| formula | system | functional | result |
|---|---|---|---|
| clean silicon (001) surface with a 2×1 reconstruction | reaction SiHCl3(g) → SiCl3* + H* (dissociative adsorption; SiCl3 goes to the Ge atom and H to the Si atom) at the two atoms of one dimer (bare Si and bare Ge), 2.36 nm² cell | r2SCAN+rVV10 | d(Si-Ge) of the new bond, product 2.37 Å; d(H-Si) of the new bond, product 1.49 Å |
| clean germanium (001) surface with a 2×1 reconstruction | reaction Si3H8(g) → SiH(SiH3)2* + H* (dissociative adsorption) at the two atoms of one dimer (bare Ge and bare Ge), 2.56 nm² cell | r2SCAN+rVV10 | d(Si-Ge) of the new bond, product 2.39 Å; d(H-Ge) of the new bond, product 1.54 Å |